Calculations on HfSnTaSe6 (space group R3) with revTPSS (remark: doubtful: it includes the strain energy of another functional's geometry) yield a ΔH_mix relative to Hf2TaSe6 (R-3) and Sn2TaSe6 (R-3) of 12.94 meV/atom.